Formula & Symmetry & Case & Theory & Remark & Result & experiment \\
\hline
MnIr3Sn2 & C2/m & - & r2SCAN & - & computed electronic band gap 0.00 eV & - \\
Al$_3$Co$_4$Mn & Im$\bar{3}$m & - & r2SCAN & - & volume per atom 11.3 A^3/atom & - \\
ZrPb$_2$O$_5$ & I4/mmm & - & r²SCAN+rVV10 & - & ρ 8.18 g/cc; decomposition energy (negative if stable) 132 meV atom⁻¹; cohesive energy 5.32 eV per atom & - \\
GaCdSc$_6$C$_2$ & Fm$\bar{3}$m & - & anisotropic Eliashberg theory in r²SCAN & - & T$_c$ (anisotropic Eliashberg, r2SCAN) 0.2 K & - \\
SrC$_2$ & Pmna & - & r2SCAN & - & ρ 3.62 g/cc; cohesive energy 5.63 eV per atom & SrC2 (I4/mmm): density 3.19 g/cm³ (pycnometry) \\
ZrAs$_2$Se$_5$ & P$\bar{1}$ & - & r²SCAN+rVV10 & - & formation energy -0.65 eV per atom & - \\
Pt2MoO7 & P21/c & - & PBEsol & - & bulk modulus 167 GPa & - \\
BiBa$_3$As & Cmcm & - & r²SCAN+rVV10 & - & volume per atom 43.5 A^3/atom & - \\
Ho₂CuO₄ & Cmce & - & a study of an altermagnet's splitting in HSE06 (with r²SCAN's k-mesh correction) & from a coarse k-mesh & average altermagnetic spin splitting (HSE06) 0.017 eV & - \\
V$_4$Al$_8$BaO$_{17}$ & P6$_3$/mmc & - & r²SCAN+U & - & spin-spiral energy gain over the lowest collinear state 4.1 meV per magnetic atom; spin-spiral rotation angle per unit length 424 ° per nm; pitch length of the magnetic spiral 8 Å; departure from collinearity between the closest mutually rotated neighbouring moments in the spiral 60 degrees & - \\
RuFeSi & Cmcm & - & r2SCAN & - & modulus of elasticity in shear 59 GPa; E-modulus 163 GPa & - \\
SrGePN$_3$ & Cmc2$_1$ & - & r²SCAN+rVV10 & - & volume per atom 14.9 A^3/atom & - \\
Mg$_2$PbO$_4$ & R3m & light: lamp, lifetime: 1, gap: HSE06, bands: semilocal & HSE06, with r²SCAN's spin-orbit correction & - & computed energy gap of the cell's light-absorbing material 1.57 eV & - \\
TlTe2 & R-3m & - & r2SCAN & - & volume per atom 36.2 A^3/atom & - \\
GaMnSi & Pmma & - & r2SCAN & - & computed electronic band gap 0.00 eV & - \\
HfNbMnFe3 & R3m & double counting: fixed, bands: r2scan, kelvin: 600 & r²SCAN+DMFT at 600 K with a fixed double counting, paramagnetic & - & DMFT-calculated electronic gap of the paramagnet 0.0 eV; largest screened local moment along one axis from paramagnetic DMFT 0.91 μB; largest equal-time local moment ⟨m_z²⟩^(1/2) from dynamical mean-field theory (DMFT) 2.25 μB & - \\